DFT results

[PET-OMat-S+D3(BJ) (machine-learned potential)] MoSTe [R3m], biaxially strained by +1.2% in the (0001) plane: min. optical phonon freq. at Γ (imag. as negative) = 169.2 cm-1